Computed values

Ba₂ZrTiSe₆ (barium zirconium titanium selenide) (space group Pmm2), at 6 GPa; AM05 (remark: doubtful: the k-mesh, or the interpolation on it, may be too coarse); density of states within about 0.2 eV of the Fermi level: 0.140 states/eV per atom